Calculated properties

Compound  Symmetry  Functional  Bulk modulus B [GPa]
In2GaAlO6  Cm  MACE-MPA-0+D3(BJ) (machine-learned potential)  153